We ran GGA-PBEsol on a kink in the step along [001] on the (110) surface of tantalum (Ta) (space group Im$\bar{3}$m) (non-reconstructed (10 5 $\bar{1}$) vicinal slab, 8.2 Å kink separation, 7.0 Å terrace width, mean for 13-coordinate tantalum atoms counting bonds up to 3.41 Å) and found that its outward displacement from the bulk site (normal to the vicinal surface) is -0.06 Å, its mean change in its bond lengths from the bulk is -1.1 % and its centre of its occupied d states (relative to the Fermi level) is -1.85 eV. When the (0001) surface of GeTe (space group R3m) (polar rhombohedral structure, 18.4 Å slab, relaxed in the 1×1 cell, cut between atomic planes 2.24 Å apart, with Ge outermost on one side and Te on the other, on the side cut with Ge outermost, for the outermost Ge atom) is calculated with r²SCAN (remark: may depend on the slab's thickness), the outward displacement from the bulk site is 0.15 Å, the lateral displacement from the bulk site is 0.00 Å, the Bader charge is 0.32 e and the shortest Ge-Te distance is 2.811 Å.